Simulation summary

MgAl2Se4 (R-3m, No. 166) by MACE-MPA-0+D3(BJ) (machine-learned potential) => average volume per atom 23.7 Å³ per atom